{"compound": "tetragonal Co-Pt compound Co2Pt3", "space_group": "I4/mmm", "system": "(110) surface plane, 7.6 Å film", "method": "HSE06", "remark": "doubtful: it includes the strain energy of another functional's geometry", "surface energy [J/m^2]": 1.9}
{"compound": "hexagonal Y3PdZn3Ge2 (yttrium palladium zinc germanide)", "space_group": "P-62m", "system": "(10-10) surface plane, 11.8 Å film", "method": "PBEsol", "surface energy [J/m^2]": 1.5}
{"compound": "rock-salt KBr", "space_group": "Fm-3m", "system": "(001) surface, 13.1 Å film", "method": "LDA", "remark": "doubtful: it includes the strain energy of another functional's geometry", "surface energy [J/m^2]": 0.2}
{"compound": "monoclinic ZrO2", "space_group": "P21/c", "system": "(110) surface, 10.9 Å film", "experimental value": "ZrO2 (monoclinic, P21/c): mean surface energy 2.9 J/m² (surface enthalpy, hydrated surface, averaged over facets, calorimetry on nanoparticles)", "method": "optPBE-vdW", "remark": "doubtful: it includes the strain energy of another functional's geometry", "surface energy [J/m^2]": 1.5}